Task: estimate the DFT-r2SCAN result for GeHfO₃ (Pm3̄m) (under an applied pressure of 6 GPa).
Answer: electron band mass 0.29 m_e

Task: estimate the PET-OMat-S (machine-learned potential) result for the Ti-Pt-Al compound TiPt₂Al (P4/mmm).
Answer: elastic modulus C44 104.7 GPa, isotropic Poisson ratio (VRH) 0.344, longitudinal wave velocity of the polycrystalline aggregate 4.505 km s⁻¹, transverse acoustic velocity v_T in polycrystalline form 2.198 km s⁻¹ and Debye temperature (elastic) 297.7 K